loss of one H atom from adsorbed C2H4 to the Rh(111) surface, leaving CH2CH* and H*, at a CH precoverage of 4.0 per nm², 1.01 nm² cell; r2SCAN+rVV10//rev-vdW-DF2 (remark: not checked against measurements; the slab's lower magnetic state isn't used); energy change of the surface reaction, each species adsorbed on its own -0.14 eV
clean (-111)-oriented monoclinic HfO2 surface, C atom (in C9H24HfN3; bonded to 3 H and N; C-N 1.46 Å) of the adsorbed product of the step Hf(NEtMe)4 → Hf(NEtMe)3* + NEtMe*, coverage 0.76 per nm²; HSE06 ΔSCF on r2SCAN+rVV10 geometries (remark: its lab check passed, but had no case like this; the product may have lower forms); C 1s BE (vs. E_vac of the adsorbate-free surface, one-point calibration to experiment) 290.46 eV